Crystal	Space group	System	Method	Remark	Result	measured
RhZn3	I4/mmm, tetragonal	-	r²SCAN	-	bulk modulus 150 GPa	-
monoclinic As2Se3	-	-	HSE	-	calculated least direct gap 2.25 eV	As2Se3 (phase not stated): smallest direct gap 2.2 eV (single crystal, optical absorption and photoconduction)
Hf5Si3	P63/mcm, hexagonal	-	r²SCAN	-	shear modulus 95 GPa; Young's modulus 235 GPa	-
CrFeP	Pnma, orthorhombic	-	r²SCAN	-	density 6.71 g/cm³; energy above competing phases -130 meV/atom; cohesive energy 4.36 eV/atom	-
Ti10CrSb5	I422	-	r²SCAN	-	density 6.51 g/cm³; energy above competing phases 18 meV/atom; cohesive energy 4.44 eV/atom; states at Fermi level 0.78 per eV per atom	-
Heusler Ni2MnGe	-	-	r²SCAN	-	largest atomic moment 3.68 μB; magnetisation 1.06 T; size of the spin polarisation at Fermi level 21 %; lead of parallel spins over the best other order 83 meV per magnetic atom	-
RbLiCl2	Cmcm, orthorhombic	-	r²SCAN	-	shear modulus 10 GPa; Young's modulus 26 GPa	-
Mn6Ni16P7	Fm-3m, cubic	-	PBEsol+DMFT at 600 K with a fixed double counting, paramagnetic	-	paramagnet's gap by DMFT 0.0 eV; largest instantaneous local moment along one axis by DMFT 3.78 μB; paramagnet's largest lasting local moment along one axis by DMFT 3.65 μB	-
alpha-Fe2SiO4	-	u: 10.0, double counting: following, bands: pbesol, kelvin: 600	PBEsol+DMFT at 600 K with U = 10 eV	-	magnetic ions' share of the states at the poorer edge of the gap by DMFT, taken as 0 if there is no gap or a wide band sets it 0.00 %	-
Hg3BeTe4	I-42m, tetragonal	-	r2SCAN+rVV10	-	shear modulus 17.8 GPa; Young's modulus 47 GPa	-
ZrVF6	Fm-3m, cubic	temperature: 800	PET-OMat, by classical dynamics	-	mean linear thermal expansion from 300 K to 800 K in dynamics under a universal potential -0.7 10⁻⁶/K	-
HgZnO2	R-3m, rhombohedral	-	derived from AFQMC on cohesion (with the RPA's size correction)	-	correlation contribution to the cohesive energy 1.76 eV per atom	-
Ag6CdF12(0001) slab	R-3, rhombohedral	-	r²SCAN	-	work function 7.19 eV	-
EuCoGe3	I4mm, tetragonal	-	r²SCAN	-	largest atomic moment 6.71 μB; magnetisation 0.00 T; size of the spin polarisation at Fermi level 0.00 %; lead of parallel spins over the best other order -15 meV per magnetic atom	-
Sc3AlO6	R-3	(11-23) surface	r²SCAN	-	surface energy 1.54 J/m²	-
Li3Co3Ti6O16	P21, monoclinic	-	HSE	-	calculated band gap 1.14 eV	-
LaPS	Pnma, orthorhombic	-	r²SCAN	-	volume 23.4 Å³ per atom	-
LaPS3	Pna21, orthorhombic	-	r²SCAN	-	formation energy -1.35 eV per atom	-
B19 MoPt	-	-	r²SCAN	-	energy given off on taking up solid S 1.35 eV per S atom; mass that the first step takes up as S 11.0 %	-
BaPtIn2	Cmcm, orthorhombic	-	r²SCAN	-	volume 27.1 Å³ per atom	-
Ta2Fe3Ga	P63/mmc	-	r²SCAN	-	largest atomic moment 2.24 μB; magnetisation 0.00 T; size of the spin polarisation at Fermi level 0.00 %; lead of parallel spins over the best other order -21 meV per magnetic atom	-
Fe2Ge3	R-3c, rhombohedral	-	r²SCAN	-	magnetic moment 0.00 μB per atom	-
Mn2Fe5Al	P4/mmm, tetragonal	-	r²SCAN	-	magnetic moment 1.36 μB per atom	-
InGaN2(111) slab	I-42d, tetragonal	-	r²SCAN	may be polar	surface energy 2.16 J/m²	-
MnNiSi	Pnma, orthorhombic	-	r²SCAN	-	shear modulus 89 GPa; Young's modulus 224 GPa	-
Sr3ZnAs2O9	P-3m1, trigonal	-	HSE	-	calculated band gap 1.03 eV	-
NaLiCdO2	P3m1, trigonal	-	r²SCAN	-	density 4.69 g/cm³; energy above competing phases 54 meV/atom; cohesive energy 3.35 eV/atom	-
La3FeO6	Cmc21, orthorhombic	-	r²SCAN	-	largest atomic moment 3.62 μB; magnetisation 0.37 T; lead of parallel spins over the best other order 1 meV per magnetic atom	-
SmCoAsO	P4/nmm, tetragonal	-	r²SCAN	-	volume 16.0 Å³ per atom	-
AgV2O6	P-1, triclinic	-	HSE	-	calculated band gap 1.92 eV	-
ScMn6AlGe5	P-6m2, hexagonal	-	r²SCAN	-	bulk modulus 123 GPa	-
HfTa2C3	Immm, orthorhombic	-	r²SCAN	-	volume 11.5 Å³ per atom	-